| formula | symmetry | system | theory | remark | Pt impurity formation energy in the Mo-rich limit, referenced to bulk Pt [eV] | Pt impurity formation energy in the C-rich limit, referenced to bulk Pt [eV] |
|---|---|---|---|---|---|---|
| MoC | P-6m2 | C-site Pt (PtC), Δμi ≤ 0 and vacancy E_f ≥ 0 as the only bounds on the rich limits, no limits from other compounds | PBEsol on r2SCAN geometries | not checked against measurements | 6.64 | 7.09 |